antipolar HfO2 (orthorhombic, Pbca, No. 61) with cation-site occupancies of 12.5% Al and 6.25% Ti and a compensating O-site vacancy fraction of 3.12%, zero external stress, random alloy modelled by one Hf26Al4Ti2O62 SQS / r2SCAN+rVV10 / effective coordination number of Al 5.0 / mean bond length of Al 1.915 Å / effective coordination number of Hf 6.7 / mean bond length of Hf 2.121 Å / effective coordination number of Ti 6.1 / mean bond length of Ti 2.026 Å
In-doped layered hexagonal Al0.75Sc0.25N (4.17% of cation sites, layers held flat), zero external stress, random alloy modelled by one Al34Sc12In2N48 SQS / r2SCAN+rVV10 / effective coordination number of Al 4.5 / mean bond length of Al 1.970 Å / effective coordination number of Sc 4.9 / mean bond length of Sc 2.107 Å / effective coordination number of In 4.9 / mean bond length of In 2.141 Å
wurtzite AlN co-doped with Zn (16.7% of cation sites) and Ti (16.7% of cation sites), zero external stress, random alloy modelled by one Al32Zn8Ti8N48 SQS / r2SCAN+rVV10 / effective coordination number of Al 3.9 / mean bond length of Al 1.890 Å / effective coordination number of Zn 3.9 / mean bond length of Zn 2.023 Å / effective coordination number of Ti 3.9 / mean bond length of Ti 1.920 Å
wurtzite AlN co-doped with Ca (8.33% of cation sites) and Hf (8.33% of cation sites), (0001)-oriented film at +3% biaxial strain, single Al40Ca4Hf4N48 special quasirandom structure / r2SCAN+rVV10 / effective coordination number of Al 3.9 / mean bond length of Al 1.925 Å / effective coordination number of Ca 4.2 / mean bond length of Ca 2.290 Å / effective coordination number of Hf 4.2 / mean bond length of Hf 2.078 Å
B-doped layered hexagonal AlN (16.7% of cation sites, layers held flat), on a wurtzite-phase (0001) template at 0% epitaxial strain, single quasirandom Al40B8N48 supercell / r2SCAN+rVV10 / effective coordination number of Al 3.5 / mean bond length of Al 1.829 Å / effective coordination number of B 2.9 / mean bond length of B 1.493 Å / effective coordination number of N 2.8 / mean bond length of N 1.711 Å
Sc-alloyed AlN in the layered hexagonal phase (layers held flat, 33.3% Sc on cation sites, ordered in full columns along c), Al32Sc16N48 cell at its equilibrium lattice parameters / r2SCAN+rVV10 / effective coordination number of Al 4.4 / mean bond length of Al 1.973 Å / effective coordination number of Sc 4.9 / mean bond length of Sc 2.105 Å / effective coordination number of N 4.5 / mean bond length of N 2.013 Å
polar o-ZrO2 co-doped on the cation sublattice with Al (6.25%) and Ta (6.25%), zero external stress, random alloy modelled by one Zr28Al2Ta2O64 SQS / r2SCAN+rVV10 / effective coordination number of Al 5.7 / mean bond length of Al 1.962 Å / effective coordination number of Zr 6.6 / mean bond length of Zr 2.137 Å / effective coordination number of Ta 6.4 / mean bond length of Ta 2.033 Å
Al/Cl co-substituted rutile TiO2 (1 Ti-site Al and 1 O-site Cl per 16 f.u.), lowest-energy arrangement identified, zero stress, space group Cm (No. 8) / r2SCAN+rVV10 (remark: not checked against measurements; the rutile cell can't hold a distortion that may lower it) / effective coordination number of Al 5.9 / largest displacement of Al from its ideal site 0.07 Å / largest displacement of O from its ideal site 0.18 Å / largest displacement of Cl from its ideal site 0.08 Å
wurtzite AlN doped with 8.33% B on the cation sites, (0001)-oriented film at -1% biaxial strain, single Al44B4N48 special quasirandom structure / r2SCAN+rVV10 / effective coordination number of Al 4.0 / mean bond length of Al 1.873 Å / effective coordination number of B 4.0 / mean bond length of B 1.651 Å / effective coordination number of N 3.8 / mean bond length of N 1.841 Å
B3-type AlN with cation-site occupancies of 16.7% B and 16.7% Y, zero external stress, random alloy modelled by one Al32B8Y8N48 SQS / r2SCAN+rVV10 / effective coordination number of Al 3.9 / mean bond length of Al 1.899 Å / effective coordination number of Y 4.2 / mean bond length of Y 2.241 Å / effective coordination number of B 3.2 / mean bond length of B 1.539 Å
rock salt-type AlN:Zn,Hf (4.17% Zn, 4.17% Hf, relative to all cations), zero external stress, random alloy modelled by one Al44Zn2Hf2N48 SQS / r2SCAN+rVV10 / effective coordination number of Al 5.9 / mean bond length of Al 2.027 Å / effective coordination number of Hf 6.0 / mean bond length of Hf 2.123 Å / effective coordination number of Zn 5.9 / mean bond length of Zn 2.135 Å
sphalerite-type AlN with Yb occupying 16.7% of the cation sublattice, zero external stress, random alloy modelled by one Al40Yb8N48 SQS / r2SCAN+rVV10 / effective coordination number of Al 4.0 / mean bond length of Al 1.907 Å / effective coordination number of Yb 4.0 / mean bond length of Yb 2.162 Å / effective coordination number of N 3.7 / mean bond length of N 1.925 Å
wurtzite AlN doped with 25% Sc on the cation sites, (0001)-oriented film at +3% biaxial strain, single Al36Sc12N48 special quasirandom structure / r2SCAN+rVV10 / effective coordination number of Al 4.0 / mean bond length of Al 1.923 Å / effective coordination number of Sc 4.1 / mean bond length of Sc 2.108 Å / effective coordination number of N 3.8 / mean bond length of N 1.954 Å
layered hexagonal (held flat) AlN with Y on 16.7% of the cation sites, clamped to the wurtzite phase's (0001) plane at +3% biaxial strain, one quasi-random Al40Y8N48 cell / r2SCAN+rVV10 / effective coordination number of Al 3.8 / mean bond length of Al 1.909 Å / effective coordination number of Y 4.7 / mean bond length of Y 2.197 Å / effective coordination number of N 3.7 / mean bond length of N 1.929 Å
sphalerite-type Al0.83Sc0.17N with Y occupying 16.7% of the cation sublattice, zero external stress, random alloy modelled by one Al32Sc8Y8N48 SQS / r2SCAN+rVV10 / effective coordination number of Al 4.0 / mean bond length of Al 1.919 Å / effective coordination number of Sc 4.0 / mean bond length of Sc 2.075 Å / effective coordination number of Y 4.0 / mean bond length of Y 2.209 Å
layered hexagonal (held flat) AlN with In on 16.7% of the cation sites, clamped to the wurtzite phase's (0001) plane at +2% biaxial strain, one quasi-random Al40In8N48 cell / r2SCAN+rVV10 / effective coordination number of Al 3.6 / mean bond length of Al 1.866 Å / effective coordination number of In 4.3 / mean bond length of In 2.091 Å / effective coordination number of N 3.5 / mean bond length of N 1.887 Å